Simulation summary

Task: estimate the r2SCAN+rVV10 result for an isolated Cr adatom on the clean (010) surface of NiSi (space group Pnma, shortest axis b) (remark: the adatom is metastable, as it's lower once it enters or rearranges the surface; the thin slab distorts; the surface is metastable, as it has a lower form).
Answer: nearest-neighbor Si distance at the lowest-energy site 2.43 Å, vertical adatom height in the most favourable adsorption site, referenced to the clean surface's outermost atom 0.84 Å, Bader partial charge at the energetically preferred site 0.72 e and Hirshfeld spin moment (absolute value) of the adsorbed atom at its global-minimum adsorption site 3.64 Bohr magnetons